Computed values

At the ωB97M-V//ωB97X-D3(BJ) level, gaseous Ge(hmds)(OH) (name: (bis(trimethylsilyl)amido)(hydroxo)germanium) shows a Ge 4p share of the extra electron's orbital in the relaxed anion of 84 %, a O 2p share of the extra electron's orbital in the relaxed anion of 8 % and a root-mean-square radius of the extra electron's orbital in the relaxed anion of 2.0 Å.